NaGaGeO4 (I-4) by DFT (PBEsol) -> elastic Debye temperature 332.4 K